First-principles data

Task: estimate the optB88-vdW//rev-vdW-DF2 result for the reaction 1/2 [NiCl2]2(g) + 5/4 Si2H6(g) → NiSi2(s) + 1/2 SiCl4(g) + 15/4 H2(g) (remark: this method missed its lab check, putting depositions too far uphill).
Answer: electronic energy of reaction -3.66 eV, reaction free energy at 200 °C with each gas at 1 bar -4.68 eV, reaction free energy at 300 °C with each gas at 1 bar -4.86 eV and reaction free energy at 400 °C with each gas at 1 bar -5.05 eV

Q: What does r2SCAN meta-GGA give for He hopping between interstitial positions in cubic ScAl$_3$ (Pm-3m) (at the highest saddle for diffusion in three dimensions, He next to 1 Sc and 2 Al) (remark: rough, from a coarse k-mesh)?
A: The defect relaxation volume is 13.0 Å3.